Calculated properties

At the r2SCAN+U level, Ra3CoTa2O9 (P-3m1) shows an absolute value of eQV_zz/h at the tantalum nucleus of 224 MHz and a highest pure quadrupole resonance frequency of tantalum of 48.0 MHz.
According to r2SCAN meta-GGA, HfRh4Al3 (R-3m) has a mean atomic volume of 14.3 A^3/atom.
According to r2SCAN+rVV10, Cs2RbAs (P63/mmc) has a density-of-states mass of conduction electrons of 0.20 m₀, a CB effective density of states at room temperature of 2.2e+18 cm⁻³, an E_CB2 − E_CB1 of 1.58 eV, a m_h* of 1.8 m₀, a density of states effective mass of holes of 3.5 m₀ and a N_v at room temperature of 1.6e+20 cm⁻³.
At the r2SCAN meta-GGA level, Ta5CuS (F-43m) shows an interband ε_2 at 3 eV of 18 and an interband ε_2 at 5 eV of 14.
According to r2SCAN meta-GGA, LaFe3Si2 (P63/mmc) has a La 5d orbital occupancy per atom of 2.3, a mean energy of the filled lanthanum 5d states measured from the Fermi level of -2.12 eV, a La 4f orbital occupancy per atom of 0.2, a mean energy of the filled lanthanum 4f states measured from the Fermi level of -1.59 eV, a Fe 3d orbital occupancy per atom of 6.8 and a mean energy of the filled iron 3d states measured from the Fermi level of -2.52 eV.
At the r2SCAN meta-GGA level, CaLa4Ga5 (P4/mmm) shows a La 5d orbital occupancy per atom of 2.2, a mean energy of the filled lanthanum 5d states measured from the Fermi level of -2.00 eV, a La 4f orbital occupancy per atom of 0.2, a mean energy of the filled lanthanum 4f states measured from the Fermi level of -1.04 eV, a Ga 4s orbital occupancy per atom of 1.3 and a mean energy of the filled gallium 4s states measured from the Fermi level of -5.91 eV.
According to r2SCAN+rVV10, InGa2UBr8 (P2/m) has an E_f of -1.02 eV/atom.
According to r2SCAN meta-GGA, Sc3MgRh4 (R-3m) (remark: metallic, and in good metals electrons carry most of the heat) has a Pugh ratio (K/G) of 2.24, a longitudinal sound velocity of 5.59 km/s, a shear wave velocity of 2.96 km/s, an average speed of sound of 3.31 km/s, a θ_D of 390 K and a lower limit of lattice thermal conductivity of 1.0 W/(m·K).